Computed values

[r2SCAN meta-GGA] Zr5NiPb3 (space group P63/mcm): bare plasma frequency ω_pl = 2.85 eV, rms band velocity at the Fermi level = 2.88 ×10⁵ m/s, interconnect figure of merit ρλ = 18.7 ×10⁻¹⁶ Ω m², min. plasma freq. = 1.73 eV, maximum plasma frequency = 4.29 eV, resistivity scaling figure of merit ρλ for the best axis = 8.63 ×10⁻¹⁶ Ω m²
[r2SCAN meta-GGA] PtAg4Zn5 (space group P4/mmm): mean imaginary dielectric constant ε₂ due to interband transitions at wavelengths of 800 to 2500 nm = 20
[r²SCAN+rVV10] C32H20B2F20P2 (space group P-1): volume = 10.2 Å3/atom
[r2SCAN meta-GGA] HfRhIn (space group P-62m): EFG V_zz (Hf) = 7.39 ×10²¹ V/m², quadrupole asymmetry parameter for hafnium = 0.87, magnitude of the Hf quadrupole coupling constant = 602 MHz, highest Hf NQR frequency = 119 MHz, EFG V_zz (In) = 10.5 ×10²¹ V/m², quadrupole asymmetry parameter for indium = 0.16
[r2SCAN meta-GGA] Pd4Ag5 (space group I4/mmm) (remark: metallic, and in good metals electrons carry most of the heat): B/G = 3.10, speed of longitudinal sound waves = 4.19 km/s, v_t = 1.99 km/s, average speed of sound = 2.24 km/s, T_D = 264 K, minimum lattice thermal conductivity = 0.71 W/m·K
[r2SCAN meta-GGA] LiSrIrH6 (space group F-43m): EFG V_zz (Li) = 0.00 ×10²¹ V/m², EFG V_zz (Sr) = 0.00 ×10²¹ V/m², EFG V_zz (Ir) = 0.00 ×10²¹ V/m², EFG V_zz (H) = 1.17 ×10²¹ V/m², quadrupole asymmetry parameter for hydrogen = 0.23, magnitude of the H quadrupole coupling constant = 0.081 MHz
[HSE06 hybrid DFT] Li3Nd2YSe6 (space group C2/m) (remark: 4f levels left out): calculated direct band gap = 2.74 eV
[r²SCAN+rVV10 shifted to the HSE06 gap] TcBr4 (space group P2/c): real part of the refractive index at 589 nm with the electric field 25° off the a axis = 2.63, real part of the refractive index for E ∥ b at 589 nm = 2.80, RI at 589 nm (43° from the c axis) = 2.80